DFT results

RPBE run on Ti substituting for Al at the (211) twin boundary in θ-CuAl2, one solute atom per 0.74 nm² (remark: not checked against measurements) finished: energy of the solute at its most stable segregation site minus that on a substitutional site in bulk CuAl₂ = -0.54 eV